Simulation summary

DFT (r2SCAN) gives monoclinic ordered Cs$_{0.2}$K$_{0.6}$Rb$_{0.2}$F (Cm, No. 8) a mean distance from Rb to its 6 nearest neighbours of 2.804 Å and a mean distance from K to its 6 nearest neighbours of 2.708 Å.